rev-vdW-DF2 gives the band of the bend of OH bonded to two Al and Hf (the lower in wavenumber of 2 such; 2 modes per cell) at the reacting site before the step O-H* + O-Hf(OH)3* → (O)2Hf(OH)2* + H2O (earlier: HfCl4 binds at O-H and loses Cl as HCl, then H2O replaces the grafted group's Cl with OH, releasing HCl (three times)) on hydroxylated α-Al2O3(0001) surface with 15.3 bridging OH groups per nm² (cell covering 1.4 square nanometres) (remark: not checked against measurements; less sure, as it couples to atoms that were held) a per-cell infrared absorption intensity for light polarized normal to the surface of 6.7 km/mol.

LAK on r2SCAN geometries predicts that an O atom (bonded to 2 Ga and 2 Zn at 1.82 to 2.24 Å) in Ga-Zn-O in the amorphous phase (Ga:Zn at. ratio 5:1) (defect-free, melt-quenched sample 4) (remark: such values missed their lab check; a learned potential made the glass) has a ¹⁷O C_Q of 2.57 MHz.

r2SCAN-D4//ωB97X-D3(BJ) predicts that the encounter complex for gas-phase conversion of Mo(CH3)2F4 and Al(CH3)3 into Mo(CH3)3F3 and Al(CH3)2F by ligand exchange (multiplicity: singlet) (remark: not checked against measurements) has a relative enthalpy at 298 K (vs. separated reactants) of -58.1 kJ mol⁻¹.

ωB97M-V//ωB97X-D3(BJ) gives gaseous CF3OCF=CF2 (name: perfluoro(methyl vinyl ether)) a F(2p) character of the attached electron's orbital at the anion's equilibrium geometry of 11 % and an O(2p) character of the attached electron's orbital at the anion's equilibrium geometry of 4 %.

HSE06 ΔSCF on r2SCAN+rVV10 geometries predicts that a C atom (bonded to H, C and N; C-C 1.36 Å, C-N 1.38 Å) of intact adsorbed pyrrole on bare Ge(100), with buckled dimers (p(2×2)) (coverage 0.78 per nm²) (remark: less sure, as electrons probably drifted into a level that the hole pulls down) has a C 1s BE (vs. E_vac of the adsorbate-free surface, one-point calibration to experiment) of 290.42 eV.

PBE0-D3(BJ)/SMD//B3LYP-D4 with 12 explicit outer waters gives the aqueous equilibrium [Hg(C2H7NO)(H2O)3]²⁺ + C2H7NO ⇌ [Hg(C2H7NO)2]²⁺ + 3 H2O (ligand, in any protonation state: ethanolamine) (remark: the same calculation in ωB97M-V/SMD missed its lab check; the method's mean absolute error on like measurements is 3.3 log units) a log10 K_assoc at T = 25 °C of 10.4.

PBE0-D3(BJ)//ωB97X-D3(BJ) gives the gas-phase dissociative electron attachment e⁻ + NbCl5(SMe2) → NbCl4(SMe2) + Cl⁻ (remark: not checked against measurements) a thermochemical onset at 0 K of -0.67 eV.

optB86b-vdW on r2SCAN geometries gives Nb on Hf's site in HfB2 (P6/mmm) (remark: not checked against measurements; may not be converged with the cell's size) a defect formation energy of dissolved Nb, chemical potentials fixed by bulk Nb and bulk Hf of 0.85 eV.

r2SCAN molecular dynamics predicts that the recoil ejection of OH from the surface of hydroxylated monoclinic HfO2(-111), with 2.3 terminal OH and 2.3 bridging OH per nm² (kick along the outward normal to the group OH as a whole, which has 2 O-Hf bonds to the surface and whose O lies 1.22 Å below the highest atom, 1.31 nm² cell at 0 K, one trajectory after a recoil of 8.009 eV) has an increase in potential energy at t = 5.77 fs of 1.19 eV, an increase in potential energy at t = 12.19 fs of 2.93 eV, an increase in potential energy at t = 19.66 fs of 4.29 eV, an increase in potential energy at t = 28.43 fs of 5.31 eV, an increase in potential energy at t = 38.65 fs of 5.83 eV and an increase in potential energy at t = 50.05 fs of 6.08 eV.

RPBE + harmonic transition-state theory on rescaled rev-vdW-DF2 geometries and vibrations predicts that outward diffusion of C at the Si-terminated MnP-type RhSi(011) surface (axes b < a < c, 1.3 C atoms/nm², from its most stable site 2.15 to 4.3 Å deep to that up to 2.15 Å deep) (remark: not checked against measurements; a whole plane shifted sideways, so it may depend on the slab's size) has a decimal logarithm of the rate constant k in reciprocal seconds at 200 °C of 1.6, a decimal logarithm of the rate constant k in reciprocal seconds at 300 °C of 3.7 and a decimal logarithm of the rate constant k in reciprocal seconds at 400 °C of 5.1.

r2SCAN+rVV10 predicts that a gain peak (mostly the umbrella of CH3 bonded to C) in the infrared difference spectrum (after less before, reacting groups only, field normal to the surface, 20 cm-1 line width) of the step Si-H* + Mo(NtBu)2(NMe2)2 → Si-Mo(NtBu)2(NMe2)* + HNMe2 on H-passivated Si(100)-2×1 surface made up of H–Si–Si–H dimers (cell covering 1.2 square nanometres) (remark: the product may have lower forms) has a wave number (harmonic) of 1366 cm-1.

r2SCAN+rVV10 gives a (001)-oriented polar orthorhombic Hf0.5Zr0.5O2 film (space group Pca2_1) between two short-circuited RuAl(110) electrodes (8 cation planes thick, ordered alloy, CsCl-type RuAl strained to fit the film, abrupt single-domain model, polarization counted from cubic fluorite, with 1 O removed for each outermost cation at its top interface, polarized toward the top interface, at the interface that the polarization points away from) (remark: not checked against measurements) an interplanar distance from the film's interfacial cation layer to the nearest electrode plane of 2.68 Å, a rumpling of the electrode's first atomic plane of 0.28 Å, a σ_Bader (electrode half next to the interface) of 3.75 e/nm², an average Bader charge per O atom in the film's outermost O layer of -1.40 e and a maximum height of the film's O atoms above its outermost cation plane of 1.52 Å.

GGA-PBEsol predicts that a single Fe adatom on Ag(100) (remark: the same calculation in r2SCAN+rVV10 missed its lab check on metal adatoms) has an atomic adsorption energy with respect to the isolated atom (negative means binding) of -3.004 eV.

CCSD(T) with measured sublimation enthalpies and rev-vdW-DF2's formation energy of the solid gives the reaction Ti(CH3)2Cp2(g) + SiHCl3(g) + 5 H2(g) → TiSi(s) + 6 C2H4(g) + 3 HCl(g) an enthalpy of reaction at 298 K of 3.32 eV.

PBE0-D3(BJ)/SMD//B3LYP-D4 with no outer waters gives the aqueous conversion of [La(C6H4O2)(OH)(H2O)4] (distorted pentagonal bipyramidal, singlet, ligand bound by 2 phenolic O) to [La(C6H4O2)(OH)(H2O)3] (trigonal prismatic, singlet, ligand bound by 2 phenolic O) (balanced by liquid water; ligand, in any protonation state: catecholate) (remark: not checked against measurements) a ΔG° at 25 °C of -12.5 kJ mol⁻¹.

HSE06 hybrid DFT gives a calcium monovacancy adjacent to an indium dopant on a calcium site (V_Ca–In_Ca) in calcium fluoride (Fm-3m) (most stable configuration on the diffusion path) (remark: not checked against measurements) a minimum principal component of the elastic dipole tensor, charge state -1, Fermi level at the valence band maximum (positive for expansion) of 1.8 eV, a P_2 (principal elastic dipole components ordered P_1 ≤ P_2 ≤ P_3, positive = expansive), q = -1, E_F = E_VBM of 3.6 eV and a highest principal component of the elastic dipole tensor, P_max (charge state -1, Fermi level at the valence band maximum, positive for expansion of the host) of 3.6 eV.

r2SCAN+rVV10 predicts that a 6-layer stack of WSe2 in AbA BcB AbA CaC BcB CaC stacking (sites lettered from the bottom, anions in capitals) has an in-plane lattice parameter a constrained to the monolayer value of 3.303 Å, a potential step (top vacuum minus bottom vacuum) of 51.0 mV and a 2D polarization P_z (+z upward, normal to the layers) of 0.452 pC/m.

PBEsol + non-self-consistent spin-orbit coupling on rescaled r2SCAN geometries predicts that a freestanding 5.12-nm-thick (111)-oriented thin film of iridium (Fm-3m) (23 atomic layers thick, [10-1] transport direction, T = 300 K) (remark: not checked against measurements) has a ballistic Landauer conductance per width of 109 G₀/nm, a ballistic conductance per unit cross-sectional area of 1.66 ×10¹⁵ S/m², a (G_bal/A)/(G_bal/A)_bulk of 0.855 and a bulk-normalized conductivity (CRTA, same τ as bulk) of 0.733.

harmonic transition-state theory on rev-vdW-DF2 gives the surface reaction Si2H6_ads → SiH3SiH2_ads + H_ads on Ru(0001) with 5.9 × 10¹⁴ cm⁻² of preadsorbed Cl (1.02 nm² of surface per periodic cell) (remark: this method missed its lab check on clean surfaces' barriers; an adsorbate has partly split) a log10(k_rev/s⁻¹) at 300 °C, per site at unit coverages of 7.8.

TASK gives substitutional aluminum on the silicon site in the vicinity of the polar-face 4H-SiC/SiO2 interface (in the 4H-SiC, 0.6 Å away from interface 1 with SiO2, Si face (0001)) (remark: one site in one model; shallow levels aren't counted) an equilibrium charge state for E_F = E_VBM of 4H-SiC of 0.00 e and a most stable charge state when E_F lies at the CBM of 4H-SiC of -1 e.

HSE06 hybrid DFT predicts that interstitial carbon adjacent to a magnesium dopant on a silicon site (C_i–Mg_Si) in 4H-silicon carbide (4H polytype, charge +1, spin 1/2, on the quasi-cubic site of Si, about Cs symmetry, nucleus: Si with 4 C at 1.88 to 1.91 Å, 2.39 Å from the atom with the most spin) (remark: the isotropic part lacks core polarization) has a smallest-magnitude principal value of the ²⁹Si hyperfine tensor of -54.1 MHz, a median-magnitude eigenvalue of A(²⁹Si) of -56.4 MHz and a ²⁹Si principal hyperfine coupling constant of largest magnitude of -67.8 MHz.

rev-vdW-DF2 predicts that MoCl4 adsorbed on Mo(110) with a precoverage of 10.7 CO nm⁻² (1.12 nm² of surface per periodic cell) (remark: this method missed its lab check on clean surfaces; it may split as it lands; a ligand has nearly left the adsorbed molecule) has a chemisorption or physisorption energy (negative if bound) of -1.24 eV.

HSE06-D3(BJ)//r2SCAN+rVV10 gives the reaction O-VCl3* + NH3 → O-VCl2(NH2)* + HCl (co-reactant's ligand exchange; following O-H* + VCl4 → O-VCl3* + HCl; the grafted V is bonded to one O and one OH of the surface) on α-cristobalite SiO2(101) with 4.9 single silanols per nm² (1.63 nm² cell) (remark: r2SCAN+rVV10 missed its lab check on barriers; a lower path may exist) an activation energy with respect to the adsorbed reactant of 1.77 eV, an E_TS relative to separated reactants of 0.40 eV, a reverse barrier from the adsorbed products of 0.17 eV and an overall activation energy, largest rise from any state to a later one, with desorption included of 1.86 eV.

HSEsol predicts that a zinc dopant on a tin site adjacent to an antimony dopant on a tin site (Zn_Sn–Sb_Sn) in rutile tin dioxide (P42/mnm) (lowest-energy structure taken separately for each charge) (remark: the supercell may bias an open shell's anisotropy; not checked against measurements) has a ∂E^f/∂ε_biax, (001) plane, tensile ε > 0, q = +1, E_F = VBM of 13 meV/%, a minimum ∂E_form/∂ε over orientations, uniaxial tension along [100] with lateral relaxation, charge state +1, Fermi level at E_v of -3 meV/% and a max. dE_f/dε over orientations (uniaxial stress ∥ [100], tensile ε > 0, q = +1, E_F = E_VBM) of 9 meV/%.